HSE06 run on c-Si, cadmium interstitial, charge +1, spin 1/2, about Td symmetry, nucleus: Si with 4 Si at 2.35 to 2.46 Å and 1 Cd at 2.80 Å, 2.8 Å from the atom with the most spin, mean of 6 alike (remark: this charge is never the stable one; probably depends on the cell's size; the isotropic part lacks core polarization) finished: isotropic ²⁹Si hyperfine coupling a = -19.0 MHz, axial ²⁹Si hyperfine coupling b (A∥ = a + 2b) = 0.16 MHz
r2SCAN ΔSCF on r2SCAN+rVV10 geometries run on (101)-oriented α-cristobalite SiO₂ with a single-silanol surface concentration of 4.9 × 10¹⁴ cm⁻², C atom (in C7H11Ru; bonded to 3 C and Ru; one of 2 alike) of the adsorbed product of the step O-H* + Ru(EtCp)(dmpd) → O-Ru(dmpd)* + EtCpH (dmpd = 2,4-dimethylpentadienyl), adsorbate coverage of 0.61 per nm² (remark: not checked against measurements; the product may have lower forms) finished: core-level C 1s binding-energy shift (relative to C bonded to 3 C and Ru in gaseous Ru(EtCp)(dmpd), 1.42, 1.43, 1.50 and 2.23 Å from its heavy neighbours) = 0.54 eV, initial-state part of the C 1s shift (relative to C bonded to 3 C and Ru in gaseous Ru(EtCp)(dmpd), 1.42, 1.43, 1.50 and 2.23 Å from its heavy neighbours) = 0.92 eV, final-state (screening) part of the C 1s shift (relative to C bonded to 3 C and Ru in gaseous Ru(EtCp)(dmpd), 1.42, 1.43, 1.50 and 2.23 Å from its heavy neighbours) = -0.38 eV
r2SCAN run on underdense amorphous InGaZnO₄ of density 5.24 g/cm³, O atom (neighbours Ga at 1.91 Å (which has 4 O), In at 2.18 Å (5 O), In at 2.22 Å (6 O), In at 2.23 Å (6 O)), quenched, defect-free, sample ID 8 (remark: not checked against measurements; a learned potential made the glass) finished: initial-state O 1s binding-energy shift (relative to its element's mean in the defect-free film) = 0.54 eV
r2SCAN+rVV10//rev-vdW-DF2 run on reaction Ru(chd)(CO)2* → Ru(CO)2* + chd* on Ru(0001), chd: 1,3-cyclohexadiene (remark: the same calculation in rev-vdW-DF2 missed its lab check; DFT didn't follow the whole path; the saddle is mainly another motion than the bond's breaking) finished: activation barrier from the adsorbed reactant = 1.42 eV
ωB97M-V with measured sublimation enthalpies run on reaction RhCp(CO)2(g) + 1/2 chd(g) → Rh(s) + 1/2 C6H6(g) + CpH(g) + 2 CO(g), chd: 1,3-cyclohexadiene (remark: this method missed its lab check) finished: reaction enthalpy at 298 K = 0.14 eV
PBEsol on HSE06 geometries run on beta-Si₃N₄, carbon interstitial, charge 0, spin 1, about Cs symmetry, nucleus: Si with 4 N at 1.73 to 1.74 Å, 5.25 Å from the atom with the most spin finished: net spin on the atom (in its Voronoi cell) = 0.003 electrons
r2SCAN+rVV10//rev-vdW-DF2 run on SiCl₄ on the (110) surface of molybdenum (remark: the same calculation in rev-vdW-DF2 missed its lab check) finished: adsorption energy (negative if bound) = -0.76 eV, formation energy (against HCl(g), SiH4(g) and H2(g)) = -4.09 eV
r2SCAN+rVV10 run on a-Al₂O₃ with an OH site density of 7.2 sites/nm², MoCl5 adsorbed on a full inhibitor layer of methanethiol (bound by MeSH + OH* → CH3S* + H2O; 4.5 per nm²), less one molecule per cell,, surface cell area 1.11 nm² (remark: not checked against measurements; includes a rearrangement of the surface; one patch of a glass that a learned potential made; the slab has a lower form) finished: molecular adsorption energy (negative if bound) = -1.69 eV